Simulation summary

BaAuO2 in P63/mmc (+3.38% shear strain between [0001] and [11-20]) was studied in MACE-MPA-0 (machine-learned potential) (remark: without LO-TO splitting), where its highest optical phonon frequency at Γ equals 649 cm⁻¹.